formula & symmetry & system & functional & remark & result \\
\hline
AgScO2 & R-3m & - & PBEsol+SOC & - & density of states within about 0.2 eV of the Fermi level 0.901 states/eV per atom \\
Sc3SiTe2 & Immm & - & DFT-PBEsol & - & density of states within about 0.2 eV of the Fermi level 0.392 states/eV per atom; shear modulus (Hill average) 43.57 GPa; Young's modulus (Hill average) 109.0 GPa; Poisson's ratio (Hill average) 0.251; longitudinal speed of sound in a polycrystal 5.093 km/s; transverse speed of sound in a polycrystal 2.939 km/s \\
Mg2La2Pd & I4/mmm & - & DFT-PBEsol & doubtful & density of states within about 0.2 eV of the Fermi level 0.853 states/eV per atom \\
MoSbBi & I4/mmm & - & vdW-DF-cx & - & density of states within about 0.2 eV of the Fermi level 0.579 states/eV per atom \\
Ti3VCN3 & R3m & - & DFT-PBEsol & - & density of states within about 0.2 eV of the Fermi level 0.413 states/eV per atom; shear modulus (Hill average) 209.5 GPa; Young's modulus (Hill average) 510.7 GPa; elastic constant C11 573.5 GPa; elastic constant C12 158.6 GPa; elastic constant C13 177.0 GPa \\
MgZrIrCo & F-43m & +1.5% (110) biaxial strain & DFT-r2SCAN & - & density of states within about 0.2 eV of the Fermi level 0.277 states/eV per atom; mean Fermi velocity 3.265 10⁵ m/s; energy relative to the unstrained cell 6.619 meV/atom; mean in-plane stress, positive in tension 4.329 GPa \\
B11 TiAu & P4/nmm & - & r2SCAN+SOC & - & density of states within about 0.2 eV of the Fermi level 0.510 states/eV per atom \\
Zr4SnC2Se & P-6m2 & - & DFT-r2SCAN & - & density of states within about 0.2 eV of the Fermi level 0.349 states/eV per atom \\